monoclinic ordered AlP₀.₅Sb₀.₂₅As₀.₂₅ [Pm, no. 6]
functional: PBE
remark: doubtful: it includes the strain energy of another functional's geometry
alloy formation enthalpy from the R3m parent compounds Al₂PAs and Al₂PSb: 10.90 meV/atom

monoclinic GeSi₂N₄(0 1 0) surface [P2₁/m, no. 11], t_film = 7.4 Å
functional: PBEsol
surface energy: 2.63 J m-2

HfZrTi2O8 [C222]
functional: r2SCAN+rVV10
remark: doubtful: it includes the strain energy of another functional's geometry
alloy formation enthalpy from the C222 parent compounds HfTi₃O₈ and HfZr₃O₈: 18.03 meV/atom

rhombohedral ordered PbS₀.₅Se₀.₅ [R3̄m, no. 166], P(S), x_P = 14.3%
functional: PBEsol
lattice parameter along the a axis: 4.238 Å
lattice constant c: 20.65 Å
⟨dNN⟩ (dopant site, 6-fold coordination): 2.889 Å
relative change in mean atomic volume: -0.696 %

orthorhombic Sc₄AlInN₆ [Cmmm, no. 65], Al(Sc)⁰ (site 1 of 2), simulation box of 24 atoms
functional: PBE
mean outward relaxation of the nearest neighbours around the defect: -0.068 Å
displacement d_max of the most displaced host atom: 0.138 Å

tetragonal ScAu₂ [I4/mmm, no. 139]
functional: PBE
density of states N(E) averaged over approximately EF ± 0.2 eV: 0.350 states/eV per atom
Fermi velocity averaged over the Fermi surface: 5.812 10⁵ m/s

Ba2ZrTiO6 [P4/mmm]
functional: LDA
remark: doubtful: it includes the strain energy of another functional's geometry
E_form: -3.57 eV per atom

cubic AgIr₃ [Pm3̄m, no. 221]
functional: MACE-MPA-0 (machine-learned potential)
volume per atom: 14.9 A^3/atom